Computed values

We ran RPBE//r²SCAN+rVV10 on OH-terminated a-InGaZnO4 (rearranged) after substitution of F for 5.2 OH per nm² (1.16 nm² surface cell) (remark: one patch of a glass that a learned potential made) and found that its shift of the vacuum level from the unmodified surface (against the potential deep in the slab) is 1.36 eV.

We ran r²SCAN+rVV10 on initially clean rutile TiO2(110) with 3.5 O atoms per nm² each replaced by 2 Br atoms (1.15 nm² surface cell) (remark: sensitive to the slab's thickness) and found that its shift of the vacuum level from the unmodified surface (against the potential deep in the slab) is 0.86 eV.

When the GaN (0001) face bearing NH3 on one in four first-layer Ga atoms and NH2 on all the others, once F has displaced 1.0 NH2/nm² (1.05 nm² surface cell) is calculated with rev-vdW-DF2//r²SCAN+rVV10 (remark: the polar slab has an unscreened field), the shift of the vacuum level from the unmodified surface (against the potential deep in the slab) is 0.19 eV.

We ran HSE06//r²SCAN+rVV10 on a rearranged form of bare monoclinic HfO2(001), after replacing 8.5 O per nm² by S (1.05 nm² surface cell) (remark: a rebuilt layer, which a real surface needn't reach) and found that its shift of the vacuum level from the unmodified surface (against the potential deep in the slab) is 0.92 eV.

We ran r²SCAN+rVV10 on restructured a-Al2O3 with F after adsorption of 0.9 HF molecules per nm² (1.11 nm² surface cell) (remark: a rebuilt layer, which a real surface needn't reach; one patch of a glass that a learned potential made) and found that its shift of the vacuum level from the unmodified surface (against the potential deep in the slab) is 0.04 eV.

When Cl-terminated Si(100)-(2×1), one Cl per dimer atom, after substituting F for 3.4 Cl per nm² (1.18 nm² surface cell) is calculated with rev-vdW-DF2//r²SCAN+rVV10 (remark: r2SCAN+rVV10 missed its lab check on level shifts), the shift of the vacuum level from the unmodified surface (against the potential deep in the slab) is 0.23 eV.

When fluorinated MgO(111), with 13.1 bridging F per nm², after replacing 1.1 O per nm² by 2 F each (0.92 nm² cell) is calculated with HSE06//r²SCAN+rVV10 (remark: a rebuilt layer, which a real surface needn't reach), the shift of the vacuum level from the unmodified surface (against the potential deep in the slab) is 1.22 eV.

When initially bare wurtzite ZnO(10-10), after adsorbing 1.5 H per nm² (1.34 nm² cell) is calculated with HSE06//r²SCAN+rVV10, the shift of the vacuum level from the unmodified surface (against the potential deep in the slab) is 0.15 eV.

When HF-dosed hydroxylated m-ZrO2(-111), 4.5 bridging OH/nm² before dosing and 1.5 HF/nm² adsorbed (1.33 nm² surface cell) is calculated with r²SCAN+rVV10 (remark: a rebuilt layer, which a real surface needn't reach), the shift of the vacuum level from the unmodified surface (against the potential deep in the slab) is 0.09 eV.

When Si0.5Ge0.5(100)-(2×1), with one Cl on each dimer atom, after replacing 3.3 Cl per nm² by F (1.23 nm² cell) is calculated with HSE06//r²SCAN+rVV10 (remark: one random arrangement of the alloy; r2SCAN+rVV10 missed its lab check on level shifts), the shift of the vacuum level from the unmodified surface (against the potential deep in the slab) is 0.31 eV.

When 1L-MoS2 after adsorption of 5.7 F/nm² (1.40 nm² surface cell) is calculated with rev-vdW-DF2//r²SCAN+rVV10 (remark: a rebuilt layer, which a real surface needn't reach; its electronic state is in doubt), the shift of the vacuum level from the unmodified surface (against the potential deep in the slab) is 0.56 eV.

We ran rev-vdW-DF2//r²SCAN+rVV10 on initially pristine α-MoO3(010) after substitution of 2 F for each of 10.8 O atoms per nm² (1.29 nm² surface cell) (remark: a rebuilt layer, which a real surface needn't reach; the slab may be too thin) and found that its shift of the vacuum level from the unmodified surface (against the potential deep in the slab) is -1.39 eV.

When initially clean bixbyite In2O3(111) with 1.7 O atoms per nm² each replaced by 2 Cl (1.78 nm² surface cell) is calculated with RPBE//r²SCAN+rVV10, the shift of the vacuum level from the unmodified surface (against the potential deep in the slab) is 0.64 eV.

When the (0001) surface of β-Si3N4 at initial F and NH coverages of 6.0 and 6.0 nm⁻², respectively, after substitution of 3 F for each of 2.0 N atoms per nm² (1.50 nm² surface cell) is calculated with rev-vdW-DF2//r²SCAN+rVV10 (remark: a rebuilt layer, which a real surface needn't reach), the shift of the vacuum level from the unmodified surface (against the potential deep in the slab) is 0.54 eV.

We ran RPBE//r²SCAN+rVV10 on AlN(10-10), with one OH on each top Al and one H on each top N, after replacing 4.3 OH per nm² by F (0.93 nm² surface cell) (remark: the starting surface has a lower form) and found that its shift of the vacuum level from the unmodified surface (against the potential deep in the slab) is 0.96 eV.

We ran r²SCAN+rVV10 on hydroxylated rutile SnO2(110), with 4.7 terminal OH and 4.7 bridging OH per nm², after adsorbing 6.2 HF per nm² (1.29 nm² surface cell) (remark: sensitive to the slab's thickness) and found that its shift of the vacuum level from the unmodified surface (against the potential deep in the slab) is 0.37 eV.

When initially bare GaAs(110), after adsorbing 5.9 Cl per nm² (1.35 nm² cell) is calculated with HSE06//r²SCAN+rVV10 (remark: a rebuilt layer, which a real surface needn't reach; r2SCAN+rVV10 missed its lab check on level shifts), the shift of the vacuum level from the unmodified surface (against the potential deep in the slab) is 1.42 eV.

We ran RPBE//r²SCAN+rVV10 on initially bare Ge(100), with buckled dimers (p(2×2)), after adsorbing 6.3 H per nm² (1.28 nm² cell) (remark: r2SCAN+rVV10 missed its lab check on level shifts) and found that its shift of the vacuum level from the unmodified surface (against the potential deep in the slab) is -0.07 eV.

When α-quartz SiO2(0001) with 9.7 geminal silanols per nm², after replacing 6.3 OH per nm² by Cl (1.44 nm² surface cell) is calculated with HSE06//r²SCAN+rVV10, the shift of the vacuum level from the unmodified surface (against the potential deep in the slab) is 0.42 eV.